Within PBEsol, Al₂PAs in R3m is found to have a theoretical widest gap near the Fermi level of 1.250 eV and a theoretical gap between filled and empty levels of 1.250 eV. Within LAK, TiSiC₂ in R3m is found to have a theoretical widest gap near the Fermi level of 1.724 eV and a theoretical gap between filled and empty levels of 1.724 eV. Within PBE, InAlO₃ in R3c is found to have a theoretical widest gap near the Fermi level of 2.498 eV and a theoretical gap between filled and empty levels of 2.498 eV. A neutral Se-site vacancy (V_Se) in Zn₂SeS in P-4m2 (+2% biaxial strain in the (001) plane, 32-atom supercell) was studied in PBE0@PBE, where its theoretical widest gap near the Fermi level equals 3.231 eV and its theoretical gap between filled and empty levels equals 3.231 eV. GeSi₅N₈ in F-43m was studied in HSE06, where its theoretical widest gap near the Fermi level equals 4.836 eV and its theoretical gap between filled and empty levels equals 4.836 eV. InAl₂N₃ in P3m1 was studied in PBE, where its theoretical widest gap near the Fermi level equals 1.103 eV and its theoretical gap between filled and empty levels equals 1.103 eV. In experiments on undoped InAs (sphalerite, F-43m), the band gap is 0.36 eV (at Γ). A substitutional Mg impurity at the In site (Mg_In) in ZB InAs (doped with 25% magnesium) was studied in PBE0, where its theoretical widest gap near the Fermi level equals 0.720 eV and its theoretical gap between filled and empty levels equals 0.000 eV. Within HSE06@PBE, a neutral Ge interstitial (Geᵢ) in Ge₃SiO₈ in C2 (24 atoms per supercell) is found to have a theoretical widest gap near the Fermi level of 3.819 eV and a theoretical gap between filled and empty levels of 3.819 eV. Within LDA, ilmenite-type LiAsO₃ is found to have a theoretical widest gap near the Fermi level of 3.854 eV and a theoretical gap between filled and empty levels of 3.854 eV. A neutral F interstitial defect (Fᵢ) in Mg₂CdZnO₄ in P4/mmm (32 atoms per supercell) was studied in r2SCAN, where its theoretical widest gap near the Fermi level equals 1.559 eV and its theoretical gap between filled and empty levels equals 0.000 eV. ZrTiS₄ in P-3m1 was studied in optB88-vdW, where its theoretical widest gap near the Fermi level equals 0.288 eV and its theoretical gap between filled and empty levels equals 0.288 eV. Within r2SCAN, Suzuki-type Li₆MgCl₈ in Fm-3m is found to have a theoretical widest gap near the Fermi level of 7.033 eV and a theoretical gap between filled and empty levels of 7.033 eV.